Calculated properties

r2SCAN meta-GGA run on interstitial H in a non-crystalline In-Hf-Zn mixed oxide (In:Hf:Zn = 3:1:2 by moles of metal), charge state -1, present as –OH, cation shell of O: Zn (2.12 Å), In (2.19 Å), Zn (2.25 Å), second O neighbor of H at 2.32 Å (remark: a learned potential made the glass; this method's wavenumbers just missed their lab check) finished: harmonic O-H stretch wavenumber = 3444 cm-1, O-H bond length = 0.977 Å, Bader charge of H = 0.52 e
r2SCAN meta-GGA run on interstitial H in amorphous In-Sn-Zn oxide (In:Sn:Zn = 4:1:1), charge -1, as a hydroxyl whose O is bonded to Sn at 2.09 Å, In at 2.27 Å, with the next O 2.06 Å from H (remark: a learned potential made the glass; this method's wavenumbers just missed their lab check) finished: harmonic O-H stretch wavenumber = 3494 cm-1, O-H bond length = 0.979 Å, Bader charge of H = 0.61 e